- HgCd15Zn16Se32 [I-4m2]: HSEsol E_f -0.77 eV/atom
- GeSiTe3 [P21/c]: r2SCAN E_f -0.03 eV/atom
- CaCrF4 [I4/mcm]: r2SCAN E_f -3.50 eV/atom
- VS3 [P-1], spin polarization neglected: r²SCAN+rVV10 E_f -0.74 eV/atom
- Cu10Sn3 [P63/m]: r2SCAN E_f 0.03 eV/atom
- ZrNi4Pd [F-43m]: r2SCAN E_f -0.42 eV/atom
- β-niobium monohydride: r2SCAN E_f -0.28 eV/atom
- KNaO [P4/nmm]: r²SCAN+rVV10 E_f -1.30 eV/atom
- Mn4Co5Ga [P4/mmm]: r²SCAN+rVV10 E_f -0.16 eV/atom
- Nb3WSe8 [P63/mmc]: r²SCAN+rVV10 E_f -0.90 eV/atom
- GaAl2N3 [Cmc21]: HSE06 E_f -1.19 eV/atom
- U2Re3Si5 [P4/mnc]: r2SCAN E_f -0.50 eV/atom
- ZnSc8In4O18 [P-3], no spin: r2SCAN E_f -2.89 eV/atom
- strontium aluminosilicate (SrAl2Si2O8) [P-3c1]: r2SCAN E_f -3.26 eV/atom
- Cu2MgSiTe4 [I-42m]: r²SCAN+rVV10 E_f -0.32 eV/atom
- CuZnGaSe3 [C222]: r2SCAN E_f -0.66 eV/atom